Simulation summary

crystal & space group & case & method & result & measured \\
\hline
tin dioxide & P3221, No. 154 & - & PBE & ρ_calc 4.550 g cm⁻³; mean nearest-neighbour (NN) spacing 1.971 Å; cell parameter a 5.464 Å; c 6.382 Å; smallest separation between any tin atom and another atom 1.971 Å & SnO2 (cassiterite, P42/mnm): density = 6.993 g/cm³ \\
Au3TaSe3S & R3m, No. 160 & - & PBE & ρ_calc 7.604 g cm⁻³; mean nearest-neighbour (NN) spacing 2.473 Å; cell parameter a 8.540 Å; c 10.79 Å; mean distance d_avg of the 4 nearest atoms from the Ta site 2.476 Å & - \\
Ti5SiN8 & F-43m, No. 216 & - & r²SCAN & ρ_calc 4.324 g cm⁻³; mean nearest-neighbour (NN) spacing 1.907 Å; cell parameter a 8.354 Å; Ti-site bond distance averaged over the first neighbor shell 2.040 Å & - \\
TiNbCo4 & F-43m, No. 216 & (001) in-plane biaxial strain of -0.75% & PBE & ρ_calc 8.431 g cm⁻³; mean nearest-neighbour (NN) spacing 2.474 Å; min. Nb–1NN distance 2.757 Å; longest Nb bond length in the first coordination shell 2.888 Å; strain along the (001) plane normal 0.670 % & - \\
K2AuSbCl6 & Fm-3m, No. 225 & - & r²SCAN & ρ_calc 3.424 g cm⁻³; mean nearest-neighbour (NN) spacing 2.857 Å; cell parameter a 10.57 Å; mean distance d_avg of the 6 nearest atoms from the Au site 2.653 Å & - \\
KNaFe4As4 & Cmmm & no spin & PBE & ρ_calc 5.155 g cm⁻³; mean nearest-neighbour (NN) spacing 2.516 Å & - \\
NaLiTa2O6 & Cmmm & - & PBE & ρ_calc 6.787 g cm⁻³; mean nearest-neighbour (NN) spacing 2.086 Å; cell parameter a 7.734 Å; b 7.774 Å; c 3.970 Å; mean distance d_avg of the 6 nearest atoms from the Ta site 1.991 Å & - \\
Pt2Pd2SiGe3 & Pm, No. 6 & - & PBE & ρ_calc 10.76 g cm⁻³; mean nearest-neighbour (NN) spacing 2.484 Å; cell parameter a 5.790 Å; b 3.649 Å; c 6.204 Å; lattice parameter β (conventional cell) 90.31 ° & - \\